Crystal & Space group & Method & Formation enthalpy [eV/atom] \\
\hline
BaMg2Cu3 & Cmmm & r2SCAN & 0.01 \\
Li2TlCl3 & Immm & r²SCAN+rVV10 & -1.80 \\